DFT results

tetragonal Sc2InN3 (scandium indium nitride) [I4/mmm, #139] / revPBE (remark: doubtful: it includes the strain energy of another functional's geometry) / formation energy: -0.98 eV/atom
ZnCdGeSiO6 [R3], +2% uniaxial strain along [0001] / PET-OMat-S (machine-learned potential) / energy relative to the unstrained cell: 0.673 meV/atom / uniaxial stress, positive in tension: 0.230 GPa
NaHgSb [P63/mmc] / DFT (LDA) / volume: 26.5 Å³/atom
CaTaO3 [I4/mcm] / DFT (LDA) / volume: 11.9 Å³/atom